First-principles data

Cd2SeTe (P3m1, No. 156), (0001)-plane biaxial strain: +2.4%
functional: DFT (PBE)
remark: doubtful: the gap is so narrow that the bands may be inverted
electron effective mass: 0.04 m_e

Pb4SSeTe2 (Pmm2, No. 25), (010)-plane biaxial strain: +0.8%
functional: DFT (PBEsol)
remark: doubtful: the gap is so narrow that the bands may be inverted
electron effective mass: 0.14 m_e

ZnGeN2 (Pna21), on the lattice of ZnSiN2
functional: DFT (PBE)
electron effective mass: 0.21 m_e

LaLuSi2O7 (C2, No. 5), +6.75% shear deformation between [100] and [010]
functional: DFT (PBE)
electron effective mass: 0.55 m_e